First-principles data

compound; space group; case; method; remark; result
Si; -; (Se_Si–Fᵢ) defect complex, global-minimum configuration found for each charge state; r²SCAN; -; "lowest eigenvalue of the elastic dipole tensor in charge state 0 (positive for lattice expansion) 2.9 eV; intermediate eigenvalue of the elastic dipole tensor in charge state 0 (positive for lattice expansion) 5.1 eV; maximum eigenvalue of the elastic dipole tensor Pij for q = 0 (positive = expansive) 19.2 eV"
ordered AlSb₀.₇₅As₀.₂₅; #215; Pd_Al defect, ordered alloy; r2SCAN+rVV10; -; "dNN(Pd–As) at q = +1 2.46 Å; displacement of Pd from the lattice site in charge state +1 0.25 Å; dNN(Pd–As) at q = 0 2.46 Å; displacement of Pd from the lattice site in charge state 0 0.27 Å; dNN(Pd–As) at q = -2 2.46 Å; displacement of Pd from the lattice site in charge state -2 0.14 Å"
amorphous Ga-Zn oxide (Ga:Zn = 2:1); -; O atom (bonded to 2 Ga and 2 Zn at 1.84 to 2.47 Å), defect-free, quenched sample 5; HSE06 on r2SCAN geometries; "such values missed their lab check; a learned potential made the glass"; ¹⁷O quadrupole coupling C_Q (eQV_zz/h) 3.16 MHz
amorphous indium zinc oxide with an atomic In:Zn ratio of 5:1; -; "O atom (neighbours In at 2.10 Å (which has 5 O), In at 2.11 Å (6 O), In at 2.14 Å (5 O), In at 2.34 Å (6 O); 2.11 Å from the defect) at an O vacancy (charge +2; the missing O was bonded to 4 In; nearest metals In at 2.1 Å, In at 2.4 Å, In at 2.6 Å, In at 3.1 Å and In at 3.1 Å)"; HSE06 ΔSCF on r2SCAN geometries; "not checked against measurements; a learned potential made the glass; without the cell's charged background, about 0.2 eV higher per unit of positive charge"; O 1s core-level shift (CLS) from the mean O binding energy in the pristine film 0.76 eV
clean anatase TiO₂(101); -; N atom (bonded to 3 F, and to Ti of the surface) of intact adsorbed NF3, 0.86 nm⁻² coverage; PBEsol ΔSCF on r2SCAN+rVV10 geometries; "its lab check passed, but had no case like this; at best metastable, as a reacted form is lower; less sure, as electrons probably drifted into a level that the hole pulls down"; N 1s core ionization energy (relative to the vacuum level of the surface with no adsorbate, calibrated using one experimental peak) 413.03 eV
reaction Mo(CH2CHCH2)Cp(CO)2* → MoCp(CO)2* + CH2CHCH2* on Mo(321) precovered with 1.8 (Cp) per nm²; -; periodic surface cell of 1.67 square nanometres; harmonic transition-state theory on r2SCAN+rVV10//rev-vdW-DF2; "the same calculation in rev-vdW-DF2 missed its lab check on clean surfaces' barriers; an adsorbate's ring lies on the surface, and has nearly left its metal; it may split as it lands; the barrier may be far too high, as the path may not begin at the reactant's lowest pose; DFT didn't follow the whole path; may be too fast, as any rise to the separated fragments isn't counted"; "log10 of the rate constant of the forward reaction in s⁻¹ at 200 °C 4.0; log10 of the rate constant of the forward reaction in s⁻¹ at 300 °C 5.8; log10 of the rate constant of the forward reaction in s⁻¹ at 400 °C 7.1"
W₂C; #162; niobium diffusing by the vacancy mechanism, on the W sublattice, in a pair with one W vacancy; optB86b-vdW on r2SCAN geometries; the same calculation in r2SCAN missed its lab check; extrinsic diffusion activation energy (fixed vacancy concentration) 2.99 eV
a shorted capacitor of wurtzite Al0.67Sc0.33N (0001) between Pt(111) electrodes; -; 8 cation planes thick, ordered alloy with zigzag chains of the rarer cation, fcc Pt strained to fit the film, abrupt single-domain model, with Ru in place of the metal of the electrode's first plane at its top interface, polarized toward the top interface, planes counted from the interface that the polarization points away from; r2SCAN+rVV10; not checked against measurements; "average Bader charge of the cations in cation plane 7 2.23 e; average Bader charge of the cations in cation plane 8 2.13 e"
Si0.5Ge0.5(100)-(2×1), with one Cl on each dimer atom; -; "surface Si atom (bonded to 2 Si and Ge, and to O of the adsorbate; 3.4 Å below the adsorbate-free surface's top heavy atom) beside reacted N2O (split into N2 (with no bond to the surface) and O (on Si)), coverage 0.82 per nm²"; r2SCAN ΔSCF on r2SCAN+rVV10 geometries; "one random arrangement of the alloy; other products may be lower"; "Si 2p3/2 core ionization energy (relative to the vacuum level of the surface with no adsorbate, calibrated using one experimental peak) 106.04 eV; XPS chemical shift of Si 2p3/2 from the substrate component 0.74 eV; initial-state component of the Si 2p3/2 binding energy shift with respect to the substrate line 0.37 eV; final-state (screening) contribution to the Si 2p3/2 binding energy shift from the substrate line 0.37 eV"
NbAl₃; #139; Pᵢ defect, phosphorus in its most stable position, adjacent to 5 Al and 3 Nb, with off-site displacement of host Al; r²SCAN; -; "d_min(P-Al) 2.15 Å; d_min(P-Nb) 2.60 Å; P–vacancy distance (vacancy on the nearest ideal Al site) 1.24 Å"
diffusion of the pair of substitutional S and a vacancy on Ni sites along the coincidence interface of NiAl(110) with N-terminated wurtzite AlN(000-1); -; commensurate 8:11 interface supercell, rotated 12.4°, AlN strained 3.7%/-2.7%; GGA-PBEsol; "the same calculation in r2SCAN missed its lab check; an idealized interface; a path might leave an antisite behind; a lower path may exist"; "migration barrier along [001] 3.41 eV; migration barrier along [1-10] 2.48 eV; minimum migration barrier over directions, relative to the bulk value -0.22 eV; migration barrier in the easiest direction minus the bulk's, plus the segregation energy -3.54 eV"
AlN; -; (Be_Al–Li_Al) defect complex, charge -1, spin 1, about C1 symmetry, nucleus: Al with 4 N at 1.87 to 1.91 Å, 4.64 Å from the atom with the most spin; DD-PBE0 on HSE06 geometries; -; "²⁷Al quadrupolar coupling constant 5.03 MHz; net spin within the atom's Voronoi cell -0.003 electrons"
C on Hf's site near the interface of monoclinic HfO2(001) on amorphous SiO2; -; 0.4 Å into the monoclinic HfO2 from interface 2, at a site bonded to 7 O; HISS; "one site in one model; includes a wider rearrangement of the stack; the same calculation in HSE06 missed its lab check"; disproportionation energy U_eff for 2 D^q → D^(q+1) + D^(q−1), q = 0 4.63 eV
the reaction SiCl4* → SiCl3* + Cl* on Si-terminated NbSi2(10-12) precovered with 16.3 F per nm²; -; 1.53 nm² cell; rev-vdW-DF2; "this method missed its lab check on clean surfaces' barriers; the surface itself rearranges; the layer rearranges into a lower form than its reference; the layer has a lower arrangement that the search missed; the barrier may be too high, as the path starts above the reactants' lowest state; counts from the reactant's rearranged layer; the top may be too high, as its layer is in a higher form than the reactant's; may include a further rebuilding of the surface"; activation energy from the adsorbed reactant 3.37 eV
θ-Al₂O₃; -; (F_O–Mg_Al) defect complex, global-minimum configuration found for each charge state; DD-r2SCAN; not checked against measurements; "V_rel (q = 0) 5.3 Å^3; strain derivative of the formation energy in charge state 0 under tensile biaxial strain in the (001) plane -127 meV/%; strain coefficient of the formation energy for uniaxial stress along [100], tension positive, charge state q = 0 -25 meV/%"
formation of solid Ti₅Si₃ via 5 Ti(N(CH₃)₂)4(g) + 3 SiCl₄(g) → Ti₅Si₃(s) + 20 CH₃NCH₂(g) + 4 H₂(g) + 12 HCl(g); -; -; RPBE//rev-vdW-DF2; this method missed its lab check, putting depositions too far uphill; "electronic contribution to the reaction energy 29.94 eV; reaction Gibbs energy at 200 °C with all gaseous species at partial pressures of 1 bar 7.29 eV; reaction Gibbs energy at 300 °C with all gaseous species at partial pressures of 1 bar 3.26 eV; reaction Gibbs energy at 400 °C with all gaseous species at partial pressures of 1 bar -0.78 eV"
hydroxylated monoclinic HfO2(-111), with 2.3 terminal OH and 2.3 bridging OH per nm²; -; "C atom (in C7H11NZr; bonded to H, 2 C and Zr; one of 5 alike) of the adsorbed product of the step O-H* + O-Zr(C5H5)(NMe2)2* → (O)2Zr(C5H5)(NMe2)* + HNMe2 (earlier: ZrCp(NMe2)3 binds at O-H and loses NMe2 as HNMe2), coverage 0.76 per nm²"; HSE06 ΔSCF on r2SCAN+rVV10 geometries; "not checked against measurements; the product may have lower forms"; C 1s core-level shift (CLS) vs. C bonded to H, 2 C and Zr in gas-phase ZrCp(NMe2)3 -0.45 eV
ZnO; -; (Al_Zn–Cu_Zn) defect complex, global-minimum configuration found for each charge state; HSEsol; "its two charges lie on unlike sites or axes; not checked against measurements"; "(0/+) defect level above the top of the valence band 2.24 eV; d(ET − EV)/dp, +1/0 level 1 meV/GPa; ∂(E_CBM − ε(+1/0))/∂P 13 meV/GPa"
gas-phase dissociative ionization e⁻ + FeCpMe(CO)2 → FeMe(CO)2⁺ + Cp + 2 e⁻; -; -; ωB97M-V//ωB97X-D3(BJ); "not checked against measurements; a ground state's spin is unsure"; thermodynamic threshold energy at 0 K 10.43 eV
gaseous ScCl2(NHtBu); -; name: (tert-butylamido)dichloroscandium; ωB97M-V without VV10//ωB97X-D3(BJ); not checked against measurements; static electronic polarizability (αxx + αyy + αzz)/3 18.1 Å^3
6-atom Sn nanocluster on adsorbate-free beta-Si₃N₄(0001); -; most stable configuration found, no reaction with the surface; rev-vdW-DF2; "the same calculation in r2SCAN+rVV10 missed its lab check; the surface is metastable, as it has a lower form"; "Eb = [n E_adatom/slab − E_cluster/slab − (n − 1) E_slab]/n 0.39 eV; dissociation energy for loss of one atom as an isolated adatom 0.70 eV; energy to split into supported clusters of 3 and 3 atoms 0.41 eV"
PH3 adsorbed on Cu(100), with half a layer of Cl in fourfold hollows (c(2×2)); -; coverage 0.99 per nm², intact; r2SCAN+rVV10; not checked against measurements; adsorption energy, negative when adsorption is favourable -0.17 eV
Ni(CH3CH(CH2)CH3)Cl adsorbed on Al-terminated NiAl(100); -; -; rev-vdW-DF2; -; "q_Bader(ads) -2.58 e; change in work function due to adsorption of one adsorbate per 1.0 nm² -0.14 eV; harmonic ν_max of the adsorbate 3001 cm⁻¹"
F-covered α-cristobalite SiO₂(101) (F coverage = 4.9 nm⁻²); -; "surface Si atom (bonded to 3 O, and to N of the adsorbate; 1.8 Å below the adsorbate-free surface's top heavy atom) beside reacted Zr(NMe2)4 (split into C6H18FN3Zr (with F from the slab, on O and Si) and C2H6N (on Si)), 0.61 nm⁻² coverage"; r2SCAN ΔSCF on r2SCAN+rVV10 geometries; "its lab check passed, but had no case like this; other products may be lower"; "Si 2p3/2 core ionization energy (relative to the vacuum level of the surface with no adsorbate, calibrated using one experimental peak) 109.12 eV; XPS chemical shift of Si 2p3/2 from the substrate component -0.66 eV; initial-state component of the Si 2p3/2 binding energy shift with respect to the substrate line -0.35 eV; final-state (screening) contribution to the Si 2p3/2 binding energy shift from the substrate line -0.31 eV"
pristine nickel (111) substrate; -; "C atom (in C6H18N3Ti; bonded to 3 H and N; one of 6 alike) of the adsorbed product of the step Ti(NMe2)4 → Ti(NMe2)3* + NMe2*, 1.20 nm⁻² coverage"; r2SCAN on r2SCAN+rVV10 geometries; "the product may have lower forms; the hole is probably overscreened in this small cell; a charge-transfer final state, so the main line may lie higher"; "Q_Bader of C (final state, incl. core-hole charge) -0.75 e; Bader electron gain ΔN of the adsorbate in response to core ionization (overestimates the transferred charge) 0.71"
Al₂SiO₅ in the amorphous state; -; one Kr atom; r2SCAN+rVV10; "not checked against measurements; a learned potential made the glass; in some cells one of the path's saddles is unconfirmed, so the barrier may be too low"; "5-cell median of the bottleneck energy on the easiest permeation path through the glass, relative to the permeant in vacuum 3.57 eV; median ZPE-corrected permeation barrier over 5 cells, from the free gas to the highest point of the easiest path through the amorphous network 3.59 eV"
zincblende ZnO with 12.5% Ga and 6.25% charge-compensating vacancies on the cation sublattice; -; zero stress, one Zn₃₉Ga₆O₄₈ special quasirandom structure (SQS); HSE06 on r2SCAN+rVV10 geometries; not checked against measurements; energy difference from the wurtzite phase, E − E_wurtzite 30.9 meV per formula unit
ordered Hf₀.₅Zr₀.₅O₂; #7; (N_O–N_O) defect complex, polar orthorhombic phase, Hf and Zr in alternate (001) planes, charge -1, spin 1/2, on the O site with 2 Hf and 1 Zr at a mean 2.11 Å and the O site with 2 Hf and 2 Zr at a mean 2.19 Å, about C1 symmetry, nucleus: N with 2 Zr at 2.09 to 2.20 Å and 2 Hf at 2.11 to 2.18 Å, part of the defect, 2.84 Å from the atom with the most spin; HSE06; this charge is never the stable one; "a_iso(¹⁴N) 6.28 MHz; axial part b of the ¹⁴N hyperfine interaction (A∥ = a_iso + 2b) 3.43 MHz; quadrupolar coupling constant CQ for nitrogen-14 -0.99 MHz; nuclear quadrupole coupling asymmetry η 0.72; net spin within the atom's Voronoi cell 0.063 electrons; s-projected spin magnetization within the atom's PAW sphere 0.003 electrons"
gas-phase dissociative ionization e⁻ + SbH2(NEt2) → SbH(NEt2)⁺ + H + 2 e⁻; -; -; B2GP-PLYP-D3(BJ)//ωB97X-D3(BJ); not checked against measurements; thermodynamic threshold energy at 0 K 8.97 eV
the reaction HCHO* → CH2* + O* on Ru(0001) precovered with 1.3 hfac per nm²; -; 1.59 nm² cell, hfac: hexafluoroacetylacetonate; RPBE//rev-vdW-DF2; not checked against measurements; reaction energy with each species adsorbed separately -1.16 eV
cubic BAs; F-43m; interstitial Co, charge +1, 2 unpaired electrons, no free-carrier scattering; r2SCAN + T-matrix and Boltzmann transport; "this method missed its lab check on dopants that give free carriers; leaves out scattering by the defect's spin or reorientation"; "defect concentration for a 10% reduction in lattice thermal conductivity at 300 K 4.1e+17 cm^-3; defect concentration for a 50% reduction in lattice thermal conductivity at 300 K 4.5e+18 cm^-3"
A-type La₂O₃; -; (Oᵢ–Oᵢ) defect complex, charge -2, at a 6-fold site of O, C1 symmetry, local vibrational mode: the 2nd highest of 6, mostly of atoms other than the defect's O and O; PBEsol at r2SCAN's lattice; its lab check passed, but had no case like this; harmonic vibrational frequency (70-site supercell, single k-point) 572 cm⁻¹